KLaO2 (P63/mmc), at 0.5 GPa; HSE06@PBE; theoretical band gap E_g 2.56 eV
RhCr2Ti5 (I4/mcm); DFT-PBE; lattice parameter a 9.731 Å; lattice constant c 5.226 Å
ordered ScIn0.5Ga0.5O3 (R3); DFT-HSE06; theoretical E_g^dir 5.591 eV
ordered In0.75Ga0.25Se (Cmmm); DFT-PBE; mean density of states in a window of roughly ±0.2 eV centred on E_F 0.387 states/eV per atom
Sn2AlMn2 (Cmce); DFT-PBE; magnetic moment per atom 0.94 μB/atom
molybdenum ditelluride (MoTe2), 2D form; DFT (LDA); theoretical E_g^dir 1.161 eV
bismuth oxyselenide (Bi2O2Se) (I4/mmm), +2.4% biaxial strain parallel to (110); DFT (LDA); theoretical E_g^dir 1.168 eV
orthorhombic strontium hafnate (Pnma); MS2 (remark: doubtful: it includes the strain energy of another functional's geometry); relative total energy (P4/mbm phase taken as zero) -10.92 meV/atom
FeCoPd (P3m1); SevenNet-0 (machine-learned potential) (remark: doubtful: it relaxed to a cell whose proportions differ from the given one's by over 8%); C11 256.9 GPa; C12 178.4 GPa; C13 16.59 GPa; C33 379.1 GPa; C44 -27.98 GPa
Ni4CdBaO8 (Imm2); PBE+U; magnetic moment per atom 0.00 μB/atom
ordered Cd0.5Zn0.5O (P3m1), in the MgZnO2 lattice; MACE-MPA-0 (machine-learned potential); C11 218.3 GPa; C12 214.3 GPa; C13 207.8 GPa; C33 253.7 GPa; C44 -8.57 GPa
alpha-titanium sesquioxide, +1.5% strain applied along the [0001] axis; GFN1-xTB (tight binding); mean density of states in a window of roughly ±0.2 eV centred on E_F 1.840 states/eV per atom; strain energy per atom 1.306 meV/atom; uniaxial tensile stress (negative in compression) 2.143 GPa